Calculated properties

## UNa2Te2O10 in C2/m
r2SCAN results
effective mass of electrons: 20.00 m0

## C12H12N2O5 in P-1
r²SCAN+rVV10 results
effective mass of electrons: 7.60 m0

## Rb5Cl2F3 in C2/m
r²SCAN+rVV10 results
effective mass of electrons: 0.47 m0

## Mn2Cr(PO4)3 in C2/c
r²SCAN+U results
effective mass of electrons: 1.50 m0

## cesium silver hafnium selenide CsAgHfSe3 in P21/m
r²SCAN+rVV10 results
effective mass of electrons: 0.77 m0

## K4NaI5 in R-3m
r²SCAN+rVV10 results
effective mass of electrons: 0.33 m0

## potassium bismuth tantalum oxide K4BiTa3O12 in Im-3m
r2SCAN results
effective mass of electrons: 0.30 m0

## TiPmSbO6 in P-31c
r2SCAN results
effective mass of electrons: 1.60 m0